DFT results

Task: estimate the HSE result for K2CdTiO4 (space group I-4) (+2.25% shear strain between [001] and [110]) (remark: doubtful: it relaxed to a cell whose proportions differ from the given one's by over 8%).
Answer: m_e* 0.65 m₀